## Rh$_{5}$Sn in R32, no. 155
rSCAN results
formation energy: -0.11 eV/atom

## PbZnSe$_{2}$ in Cm, no. 8
optB86b-vdW results
remark: doubtful: it includes the strain energy of another functional's geometry
formation energy: -0.46 eV/atom

## Ta$_{2}$VC$_{2}$Si in I4mm, no. 107
r²SCAN+SOC results
remark: doubtful: it includes the strain energy of another functional's geometry
formation energy: -0.31 eV/atom

## GaTiO in P4/nmm
rVV10 results
formation energy: -1.25 eV/atom

## Ti2CoS3 in P6322
DFT (r2SCAN) results
remark: not the ground state
formation energy: -1.25 eV/atom

## TiPt$_{2}$Se$_{4}$Te$_{2}$ in P$\bar{3}$m1, no. 164
DFT (LDA) results
remark: doubtful: it includes the strain energy of another functional's geometry
formation energy: -0.60 eV/atom

## barium hexafluorostannate in R$\bar{3}$, no. 148
r²SCAN+SOC results
formation energy: -3.37 eV/atom

## Ag$_{5}$Si in P$\bar{6}$2m, no. 189
DFT (r2SCAN) results
formation energy: 0.14 eV/atom

## Ni$_{2}$AgIn$_{3}$ in Cmmm, no. 65
DFT (r2SCAN) results
formation energy: -0.13 eV/atom

## Pb$_{2}$Ge$_{2}$SeTe$_{3}$ in R$\bar{3}$m, no. 166
DFT-PBEsol results
formation energy: -0.23 eV/atom

## VCu$_{2}$ in Immm, no. 71
hybrid DFT (HSE06) results
formation energy: 0.20 eV/atom

## LiBa$_{2}$AgAs$_{2}$ in P$\bar{6}$m2, no. 187
hybrid DFT (HSE06) results
formation energy: -1.04 eV/atom

## La$_{4}$Pd$_{2}$Zn$_{3}$Ag$_{3}$ in Fmm2, no. 42
hybrid DFT (HSE06) results
formation energy: -0.54 eV/atom

## SrCa$_{2}$In$_{2}$As$_{4}$ in C2/m, no. 12
DFT-PBEsol results
formation energy: -0.78 eV/atom

## LaCo$_{2}$Sn$_{2}$B in P4/mmm, no. 123
PET-OMat-S (machine-learned potential) results
formation energy: -0.28 eV/atom

## Na$_{2}$Fe$_{2}$OSe$_{2}$ in I4/mmm, no. 139
DFT (LDA) results
remark: doubtful: it includes the strain energy of another functional's geometry
formation energy: -0.76 eV/atom